r²SCAN predicts that B on Si's site next to F on O's site in Si2N2O (Cmc21) (charge 0) (remark: such values missed their lab check) has an initial-state N 1s core-level binding energy shift relative to the pristine crystal for an atom 3.8 Å from the defect center (higher value of 2 inequivalent site types at that distance) of 0.08 eV and an initial-state O 1s core-level binding energy shift relative to the pristine crystal for an atom 4.2 Å from the defect center of -0.12 eV.

r²SCAN gives substitutional F on the N site in GaN (in the q = +2 charge state) (remark: such values missed their lab check) a ΔE_B(N 1s) relative to the perfect crystal (initial state, mean of 12 atoms 3.2 Å from the defect centre) of 0.95 eV.

r²SCAN gives the complex formed by substitutional S on the N site and a N-site vacancy in AlN (in the q = 0 charge state) (remark: such values missed their lab check) a nitrogen 1s initial-state core-level shift (CLS) in binding energy with respect to the pristine crystal, for the one atom with the lower value among 2 inequivalent types 2.7 Å from the center of the defect of -0.19 eV, an initial-state N 1s core-level binding energy shift relative to the pristine crystal for an atom 2.7 Å from the defect center (higher value of 2 inequivalent site types at that distance) of 0.03 eV, an initial-state N 1s core-level binding energy shift relative to the pristine crystal for an atom 2.8 Å from the defect center of -0.18 eV, an initial-state N 1s core-level binding energy shift relative to the pristine crystal for an atom 3.3 Å from the defect center of 0.19 eV, an initial-state N 1s core-level binding energy shift relative to the pristine crystal for an atom 3.6 Å from the defect center of -0.31 eV and an initial-state N 1s core-level binding energy shift relative to the pristine crystal for an atom 4.0 Å from the defect center of 0.01 eV.

r²SCAN gives the complex formed by substitutional P on the Si site and a N-site vacancy in β-Si3N4 (q = +2, 3-fold coordinated N site, host N–Si bond lengths 1.73–1.74 Å) (remark: such values missed their lab check) an initial-state N 1s core-level binding energy shift relative to the pristine crystal for an atom 2.1 Å from the defect center of 1.73 eV, a nitrogen 1s initial-state core-level shift (CLS) in binding energy with respect to the pristine crystal, for the one atom with the lower value among 2 inequivalent types 2.2 Å from the center of the defect of 1.69 eV, an initial-state N 1s core-level binding energy shift relative to the pristine crystal for an atom 2.2 Å from the defect center (higher value of 2 inequivalent site types at that distance) of 1.75 eV, a ΔE_B(N 1s) relative to the perfect crystal (initial state, mean of 2 atoms 2.9 Å from the defect centre) of 1.23 eV, an initial-state N 1s core-level binding energy shift relative to the pristine crystal for an atom 3.0 Å from the defect center of 1.15 eV and an initial-state N 1s core-level binding energy shift relative to the pristine crystal for an atom 3.4 Å from the defect center of 1.24 eV.